DFT results

SiO2 (Cc), at 3 GPa by r²SCAN → longest O bond length in the first coordination shell 1.620 Å, volumetric change -10.98 %